Simulation summary

With r2SCAN, we obtain for tetragonal Rh₆ScW (space group P4/mmm, No. 123) a heat of formation of -0.5 eV/atom. With r2SCAN+U, we obtain for monoclinic Cr₃GaLi₄O₈ (space group P2/m, No. 10) a heat of formation of -2.4 eV/atom. Calculations on tetragonal Co₃MoNi₁₂ (space group P4/mmm, No. 123) with r2SCAN yield a heat of formation of 0.0 eV/atom. With r2SCAN, we obtain for orthorhombic AuC₅Hf₇ (space group Cmcm, No. 63) a heat of formation of -1.0 eV/atom. With r2SCAN, we obtain for rhombohedral Ba₂CaMg₉ (space group R3̄m, No. 166) a heat of formation of 0.0 eV/atom. With r2SCAN+rVV10, we obtain for C6H12CoN8O8 (space group P-1) a heat of formation of -0.3 eV/atom. Calculations on monoclinic CuGe₂MgO₆ (space group C2/c, No. 15) with r2SCAN yield a heat of formation of -1.8 eV/atom. Calculations on monoclinic B₃H₃O₇Sr (space group P2₁/c, No. 14) with r2SCAN yield a heat of formation of -2.3 eV/atom. With r2SCAN, we obtain for CuTeF6 (space group P-1) a heat of formation of -2.0 eV/atom. Calculations on cubic InIrTb₄ (space group F4̄3m, No. 216) with r2SCAN yield a heat of formation of -0.7 eV/atom. Calculations on trigonal Ag₃O (space group P3̄1m, No. 162) with r2SCAN yield a heat of formation of -0.1 eV/atom. With r2SCAN, we obtain for rhombohedral CuMg₄Rh₂ (space group R3̄m, No. 166) a heat of formation of -0.3 eV/atom. Calculations on monoclinic NiPd₂Sn₄ (space group C2/m, No. 12) with r2SCAN yield a heat of formation of -0.3 eV/atom. With r2SCAN+U, we obtain for Mn2O3F (space group Amm2) a heat of formation of -2.1 eV/atom. With r2SCAN, we obtain for EuNH (space group Pnma) a heat of formation of -0.9 eV/atom. With r2SCAN, we obtain for orthorhombic Cs₃F₄K (space group Cmmm, No. 65) a heat of formation of -2.8 eV/atom. Calculations on monoclinic Br₃Sc₂ (space group C2/m, No. 12) with r2SCAN+rVV10 yield a heat of formation of -1.6 eV/atom. Calculations on orthorhombic Ga₃SnY₄ (space group Imm2, No. 44) with r2SCAN yield a heat of formation of -0.8 eV/atom. With r2SCAN, we obtain for tetragonal Rh₉ScZr₂ (space group P4/mmm, No. 123) a heat of formation of -0.7 eV/atom. Calculations on orthorhombic Al₃La₂Pd₄ (space group Cmce, No. 64) with r2SCAN yield a heat of formation of -0.9 eV/atom. Calculations on Rb2RuCl5F (space group I4mm) with r2SCAN+rVV10 yield a heat of formation of -1.7 eV/atom. With r2SCAN, we obtain for monoclinic NiP₃V₂ (space group C2/m, No. 12) a heat of formation of -0.7 eV/atom. With r2SCAN, we obtain for BaZn2P2 (space group P-3m1) a heat of formation of -0.8 eV/atom. With r2SCAN, we obtain for monoclinic CCa₂Ge₂Ru₂ (space group C2/m, No. 12) a heat of formation of -0.6 eV/atom. With r2SCAN+rVV10, we obtain for orthorhombic C₂H₃N₃O₅SZn₂ (space group Pnma, No. 62) a heat of formation of -0.9 eV/atom. Calculations on tetragonal HfInTi₂ (space group P4/mmm, No. 123) with r2SCAN yield a heat of formation of -0.2 eV/atom. Calculations on monoclinic Cs₂H₄KNa (space group P2/m, No. 10) with r2SCAN yield a heat of formation of -0.2 eV/atom. Calculations on hexagonal BCdKO₃ (space group P6₃/mmc, No. 194) with r2SCAN yield a heat of formation of -2.0 eV/atom. Calculations on tetragonal AlAu₁₂In₃ (space group P4/mmm, No. 123) with r2SCAN yield a heat of formation of -0.1 eV/atom. Calculations on tetragonal Ga₆MgZn (space group P4/mmm, No. 123) with r2SCAN yield a heat of formation of 0.1 eV/atom. Calculations on monoclinic Rb₂Se₂TeTi (space group C2/m, No. 12) with r2SCAN+rVV10 yield a heat of formation of -1.3 eV/atom. When NaN3 (R-3m) is measured, the formation enthalpy is 22 kJ/mol (298 K). With r2SCAN, we obtain for rhombohedral sodium azide a heat of formation of -0.1 eV/atom.